At the hybrid DFT (HSE06) level, platinum diselenide (PtSe2) (R-3m) shows a theoretical least direct gap of 1.39 eV. At the hybrid DFT (HSE06) level, ThMgH6 (R-3m) shows a theoretical least direct gap of 3.63 eV. At the DFT (r2SCAN) level, Ta4Ni3CuSi4 (Pm) shows a density of 11.14 g/cm³, a cohesive energy of 6.34 eV/atom and a states at Fermi level of 0.436 per eV per atom. At the DFT (r2SCAN) level, bismuth phosphide (BiP) (P63mc) shows a density of 7.06 g/cm³, an energy above competing phases of 126 meV/atom, a cohesive energy of 2.71 eV/atom and a states at Fermi level of 0.10 per eV per atom. At the hybrid DFT (HSE06) level, cubic strontium thorate shows a magnetic moment of 0.00 μB/atom. According to vdW-DF3-opt2, InOI (Pmmn) has a density of 5.87 g/cm³ and an energy above competing phases of 32 meV/atom. At the anisotropic Eliashberg theory in PBEsol level, LaRh3Be2 (P6/mmm) shows a superconducting temperature by anisotropic Eliashberg theory of 0.4 K. According to DFT (PBE), Mn2Fe2N (P4/mmm) has a largest atomic moment of 3.21 μB, a magnetisation of 0.82 T and a size of the spin polarisation at Fermi level of 42 %. At the hybrid DFT (HSE06) level, Cs4K2(O2)3 (Immm) shows a theoretical band gap of 3.22 eV. Measurements on NaAlSiO4 (P63) find a formation enthalpy of -2105.4 kJ/mol, or -3.1174 eV/atom (nepheline, 298 K). At the r²SCAN+rVV10 level, nepheline (NaAlSiO4) shows a formation energy of -2.97 eV/atom. At the r²SCAN, of the electrons alone, at long wavelengths level, InTiTaO6 (P42nm) shows a refractive index of 2.331 and a birefringence of 0.084. At the hybrid DFT (HSE06) level, Li6CaCd2O6 (R-3) shows a theoretical least direct gap of 4.43 eV. According to phonons alone in r²SCAN, at 300 K, B2 NiAl (Pm-3m) has a mean free path of electrons at 300 K in r2SCAN of 18.9 nm. At the DFT (r2SCAN) level, Mo2ReSiC (Cmcm) shows a formation energy of -0.11 eV/atom. At the DFT (r2SCAN) level, NaSnP (P63mc) shows an electron effective mass of 0.31 m_e. According to DFT (r2SCAN), Rb5TaCu2P4 (P21/c) has a density of 3.95 g/cm³, an energy above competing phases of 18 meV/atom and a cohesive energy of 3.25 eV/atom.